Crystal  Symmetry  System  Functional  Remark  Result
Y4ScCu5(110)  P4/mmm, #123  4.8 Å thick film  HSE12  -  workfunction 3.32 eV
CaMg6Y2  P6/mmm  (10-10) surface, 15.6 Å film  PBEsol  -  workfunction 3.76 eV
Ba3FeSb2O6(10-10)  P-3m1, #164  10.0 Å thick film  PBEsol  not the ground state  workfunction 3.01 eV
MgPd2Zn  P4/mmm  -  r2SCAN  -  volume per atom 14.7 Å3/atom
CsRb2OsO4  I-4m2  Rh substituting for Os, 1 in 4  r²SCAN+D3(BJ)  doubtful: the cells may differ in a second way, such as a distortion that only some of them made, so their differences needn't come from the stated change  density of states within about 0.4 eV of the Fermi energy 0.228 states/eV per atom; spin polarization ratio near the Fermi energy 44.72 %
BaGa2Ge2  I4/mmm  (100) surface, 13.4 Å film  HSE12s  -  theoretical E_gap 0.00 eV
TiTaCo2  P4/mmm  -  LDA  -  density of states within about 0.2 eV of the Fermi energy 0.774 states/eV per atom; mean magnitude of the group velocity on the Fermi surface 3.086 10⁵ m/s
BaCd2(110)  Imma, #74  6.6 Å thick film  PBEsol  -  density of states within about 0.2 eV of the Fermi energy 0.889 states/eV per atom